Computed values

Compound, Symmetry, System, Method, Remark, Result, measured
perovskite caesium cadmium fluoride, -, +2% biaxial strain in the (001) plane, DFT (r2SCAN), doubtful, hole mass (harmonic mean over directions) 1.003 m_e, -
Ag6AsPS6, "R3, rhombohedral", -, DFT (PBEsol), -, hole mass (harmonic mean over directions) 0.515 m_e, -
SnGeSi2O8, "Cmm2, orthorhombic", -, DFT (PBEsol), -, hole mass (harmonic mean over directions) 1.391 m_e, -
rock-salt magnesium monosulfide, "Fm-3m, cubic", +5.4% shear strain between [001] and [110], DFT (PBE), -, hole mass (harmonic mean over directions) 0.497 m_e; energy relative to the unstrained cell 8.783 meV/atom; shear stress 2.916 GPa, -
NaCrSe2, "R-3m, rhombohedral", +0.75% uniaxial strain along [1-100], DFT-LDA, doubtful, hole mass (harmonic mean over directions) 2.761 m_e, -
Cu2InGaO4, "P2/m, monoclinic", -1% uniaxial strain along [100], revPBE+D3(BJ), doubtful: the gap is so narrow that the bands may be inverted, hole mass (harmonic mean over directions) 1.087 m_e, -
K3Cl2I, "P-6m2, hexagonal", at 4 GPa, DFT (r2SCAN), -, hole mass (harmonic mean over directions) 0.863 m_e, -
Cd6S4TeSe, "R3, rhombohedral", -, DFT (PBEsol), -, hole mass (harmonic mean over directions) 0.247 m_e, -
Ga5P3As2, R3m, -1.5% uniaxial strain along [1-100], vdW-DF2, -, hole mass (harmonic mean over directions) 0.131 m_e, -
ordered CdSe0.8Te0.2, "I-4m2, tetragonal", -, DFT (PBE), -, hole mass (harmonic mean over directions) 0.132 m_e, -
BaSrTi2O6, Pmm2, at 3 GPa, GLLB-SC, doubtful, hole mass (harmonic mean over directions) 1.416 m_e, -
CsNaF2, R-3m, -, mBJ, doubtful, hole mass (harmonic mean over directions) 3.362 m_e, -
SnGe3Si2N8, "Pm, monoclinic", -, WC, doubtful, hole mass (harmonic mean over directions) 1.739 m_e, -
zinc tin trioxide, "R32, rhombohedral", -, PBE+D3, -, hole mass (harmonic mean over directions) 1.796 m_e, -
Ba3Al2ZrO8, Cm, -, PBE+U, -, hole mass (harmonic mean over directions) 1.706 m_e, -
4H-Si, P63/mmc, +3% biaxial strain in the (11-20) plane, GFN1-xTB (tight binding), -, "hole mass (harmonic mean over directions) 0.402 m_e; energy relative to the unstrained cell 19.71 meV/atom; mean in-plane stress, positive in tension 4.511 GPa", unstrained Si (phase not stated): hole mass = 0.16 m_e (lowest hole mass)
Y4Sc2InGaN8, "Cm, monoclinic", -3.6% biaxial strain in the (001) plane, DFT (PBEsol), -, "hole mass (harmonic mean over directions) 0.651 m_e; energy relative to the unstrained cell 43.58 meV/atom; mean in-plane stress, positive in tension -15.76 GPa", -
LiYF2I2, R3m, -, PBE+D3(BJ), -, hole mass (harmonic mean over directions) 0.759 m_e, -
In2GaAlO6, R3, -, PBE+D3, -, hole mass (harmonic mean over directions) 1.969 m_e, -
ordered Sn0.5Si0.5O2, "F-43m, cubic", at 5 GPa, DFT (PBE), doubtful, hole mass (harmonic mean over directions) 2.571 m_e, -
CdHgZnS3, Imm2, +6.75% shear strain between [001] and [100], DFT (PBE), -, hole mass (harmonic mean over directions) 0.243 m_e; energy relative to the unstrained cell 9.922 meV/atom; shear stress 1.925 GPa, -
AuCu5I6, P3m1, -, GFN1-xTB (tight binding), -, hole mass (harmonic mean over directions) 1.005 m_e, -
Bi3AlO6, "R3, rhombohedral", -, DFT (PBEsol), doubtful, hole mass (harmonic mean over directions) 1.577 m_e, -
ordered In0.2Ga0.8N, "Imm2, orthorhombic", -, DFT (PBE), doubtful, hole mass (harmonic mean over directions) 0.292 m_e, -
LuAlGa2O6, "Cm, monoclinic", -, DFT (PBEsol), doubtful, hole mass (harmonic mean over directions) 0.875 m_e, -
ordered AlSe0.25S0.75, "P-6m2, hexagonal", -, DFT (r2SCAN), -, hole mass (harmonic mean over directions) 0.580 m_e, -
Sc2Ge2O5, "P-3m1, trigonal", -, LDA (VWN), doubtful, hole mass (harmonic mean over directions) 1.827 m_e, -
hafnium germanate, "P-4m2, tetragonal", -, SCAN, doubtful, hole mass (harmonic mean over directions) 1.626 m_e, -
GeSe2, P6222, -, r2SCAN+rVV10, -, hole mass (harmonic mean over directions) 0.231 m_e, -
titanium(IV) oxide, "P3_121, trigonal", -, DFT (r2SCAN), doubtful, hole mass (harmonic mean over directions) 1.709 m_e, "TiO2 (anatase, I41/amd): hole mass = 0.8 m_e (298 K)"
ordered W0.25Mo0.75Se2, "Pmm2, orthorhombic", -1.5% biaxial strain in the (010) plane, GFN1-xTB (tight binding), doubtful: it relaxed to a cell whose proportions differ from the given one's by over 8%, "hole mass (harmonic mean over directions) 1.132 m_e; energy relative to the unstrained cell 4.868 meV/atom; mean in-plane stress, positive in tension -2.645 GPa", -
zinc-blende ZnS, -, -, DFT (PBE), -, hole mass (harmonic mean over directions) 0.372 m_e, "hole mass = 0.59 m_e (zincblende, 300 K)"